First-principles data

crystal  space group  case  theory  remark  result
monoclinic indium gallium zinc oxide  P2/m, monoclinic  F atom occupying an O lattice site complexed with a N atom occupying an O lattice site (F_{O}–N_{O}), Ga and Zn ordered in rows, charge +1, spin 1/2, on the O site with 2 Ga and 2 Zn at a mean 2.03 Å and the O site with 3 In and 1 Zn at a mean 2.12 Å, about Cs symmetry, nucleus: O with 1 Ga at 1.96 Å and 3 In at 2.19 to 2.24 Å, 2.81 Å from the atom with the most spin, mean of 2 alike  r²SCAN on HSE06 geometries  -  ¹⁷O NQCC -1.31 MHz; spin density integrated over the atom's Voronoi cell 0.028 electrons
α-quartz silicon(IV) oxide  P3₂21, trigonal  S atom occupying an O lattice site (S_{O}), charge +1, spin 1/2, about C1 symmetry, nucleus: O with 2 Si at 1.62 Å, 3.11 Å from the atom with the most spin  r²SCAN on HSE06 geometries  -  ¹⁷O NQCC -5.01 MHz; spin density integrated over the atom's Voronoi cell 0.028 electrons
monoclinic hafnium(IV) oxide  -  hafnium–oxygen divacancy (V_{Hf}–V_{O}), charge -3, spin 1/2, on the O site with 3 Hf at a mean 2.08 Å, about C1 symmetry, nucleus: O with 4 Hf at 2.10 to 2.27 Å, 2.1 Å from the atom with the most spin  DD-PBE0 on HSE06 geometries  the sign means little, as η is near 1  ¹⁷O NQCC -0.85 MHz
corundum (aluminum(III) oxide)  -  Zr atom occupying an Al lattice site (Zr_{Al}), charge -1, spin 1, about C3 symmetry, nucleus: O with 3 Al at 1.81 to 1.97 Å and 1 Zr at 2.23 Å, 2.23 Å from the atom with the most spin, mean of 3 alike  r²SCAN on HSE06 geometries  -  ¹⁷O NQCC 2.76 MHz; spin density integrated over the atom's Voronoi cell 0.049 electrons
hafnon (hafnium(IV) silicate)  -  O monovacancy complexed with H in an interstitial position (V_{O}–Hᵢ), charge -2, spin 1/2, about C1 symmetry, nucleus: O with 1 Si at 1.72 Å and 2 Hf at 2.09 to 2.21 Å, 3.79 Å from the atom with the most spin  r²SCAN on HSE06 geometries  the sign means little, as η is near 1  ¹⁷O NQCC 2.59 MHz
monoclinic ordered Hf₀.₅Zr₀.₅O₂  Pc, monoclinic  Al atom occupying a Hf lattice site (Al_{Hf}), polar orthorhombic phase, Hf and Zr in alternate (001) planes, charge +1, spin 1, about C1 symmetry, nucleus: O with 1 Al at 1.88 Å and 2 Zr at 2.06 to 2.22 Å, 2.61 Å from the atom with the most spin  PBEsol on HSE06 geometries  a lower, rearranged state exists; the sign means little, as η is near 1  ¹⁷O NQCC -2.51 MHz
wurtzite ZnO  P63mc  vacancy of O next to a vacancy of Zn, charge +2, spin 1, about Cs symmetry, nucleus: O with 3 Zn at 1.90 to 1.91 Å, 3.38 Å from the atom with the most spin  r²SCAN on HSE06 geometries  -  ¹⁷O NQCC 1.43 MHz; spin density integrated over the atom's Voronoi cell 0.143 electrons
rutile TiO2  P42/mnm  vacancy of Ti, charge 0, spin 1, about C1 symmetry, nucleus: O with 2 Ti at 1.79 to 1.81 Å, 2.45 Å from the atom with the most spin  r²SCAN on HSE06 geometries  the state is in doubt  ¹⁷O NQCC -0.37 MHz; spin density integrated over the atom's Voronoi cell 0.032 electrons
m-zirconium(IV) oxide  -  Fe atom occupying a Zr lattice site (Fe_{Zr}), charge 0, spin 2, about C1 symmetry, nucleus: O with 1 Fe at 1.88 Å and 2 Zr at 2.10 Å, 1.88 Å from the atom with the most spin  r²SCAN on HSE06 geometries  the ground state is unsure  ¹⁷O NQCC -5.08 MHz; spin density integrated over the atom's Voronoi cell 0.021 electrons
cubic yttrium sesquioxide  Ia-3, cubic  O interstitial (Oᵢ), charge -1, spin 1/2, about C1 symmetry, nucleus: O with 4 Y at 2.26 to 2.46 Å and 1 O at 2.29 Å, part of the defect and with the most spin  r²SCAN on HSE06 geometries  this charge is never the stable one  ¹⁷O NQCC -11.5 MHz; spin density integrated over the atom's Voronoi cell 0.615 electrons